Simulation summary

When orthorhombic MgSiN₂ (space group Pna2₁) is calculated with Boltzmann equation in the hybrid HSE06, the ratio of the best direction's lattice thermal conductivity to the worst's at 300 K by the Boltzmann equation in HSE06 is 1.14, the lattice thermal conductivity in its worst direction at 300 K by the Boltzmann equation in HSE06 is 53.64 W/(m K), the mean width of the phonons, as a share of their frequency, in HSE06 at 300 K is 0.4 % and the mean lattice thermal conductivity at 300 K by the Boltzmann equation in HSE06 is 58.52 W/(m K). In the lab, it shows a thermal conductivity of 21.9 W/(m K) (ceramic).

We ran r2SCAN+D4 on ordered Bi₂Te₁.₅S₁.₅ (space group R3m) and found that its magnetic moment is 0.00 μB/atom.

We ran r2SCAN+rVV10 on BeAl₂SiN₄ (space group I-42m) and found that its computed band gap is 4.00 eV.

We ran r2SCAN on a (111) slab of Nb₃Co (space group Pm-3n) and found that its work function is 3.71 eV.

When Fe₅GeB₂ (space group I4/mcm) is calculated with r2SCAN, the largest atomic moment is 2.63 μB, the magnetisation is 1.65 T, the size of the spin polarisation at Fermi level is 44 % and the lead of parallel spins over the best other order is 23 meV per magnetic atom.

When AlS (space group R3m) is calculated with Meep, on r2SCAN+rVV10 with the gap of HSE06, the efficiency of a flat lens's zone at 633 nm is 57.1 %.

When NaCaBe₂(BO₃)₂F (space group Cc) is calculated with DD-RSH-CAM, the computed band gap is 9.73 eV.

We ran HSE06 on AgMgInTe₃ (space group Cm) and found that its complexity factor of the holes in HSE06 is 1.6, its hole mass in HSE06, in the lightest direction is 0.18 mₑ, its hole mass in HSE06, in the heaviest direction is 3.20 mₑ, its least vertical distance from the holes' band to the next, near its edge, in HSE06 is 0.20 eV, its assured complexity factor of the holes in HSE06 is 1.6 and its assured density-of-states mass of the holes in HSE06 is 0.57 mₑ.